DFT results

formula & symmetry & system & theory & ΔE vs. the undeformed cell [meV per atom] & average in-plane normal stress (+ tensile, − compressive) [GPa] \\
\hline
GaAl$_6$As$_5$Sb$_2$ & #160 & (0001) plane strained biaxially by +1.6%, remaining dimensions unchanged & DFT (PBEsol) & 5.880 & 2.342 \\